Simulation summary

amorphous SiO2 with 4.1 OH per nm², N atom (in a molecule with no bond to the surface; bonded to 2 N; accepting an H bond from O) of intact adsorbed benzotriazole, coverage 0.69 per nm² | r2SCAN+rVV10 (remark: one small patch, and a learned potential made the glass; the surface is metastable, as it has a lower form) | shortest bond length N-N: 1.30 Å | longest bond length N-N: 1.34 Å | hydrogen-bond length from H to its acceptor (accepted from O): 1.80 Å | height above the adsorbate-free surface's top heavy atom: -0.2 Å